Computed values

* amorphous InGaZnO4 of low density (5.24 g/cm³), 13 O atoms (those within 4 Å of the defect) at an O vacancy holding one H (charge -1; as H on metal; the missing O was bonded to 2 Ga and 1 Zn; nearest metals Ga at 1.4 Å, Ga at 1.4 Å, Zn at 1.9 Å, Ga at 3.8 Å and In at 3.8 Å): r2SCAN (remark: not checked against measurements; a learned potential made the glass; metals trap two of the electrons, and in HSE06 such forms are almost never as stable as charge +1; without the cell's charged background, about 0.2 eV higher per unit of positive charge) mean initial-state O 1s binding-energy shift (relative to the same atoms without the defect) -0.12 eV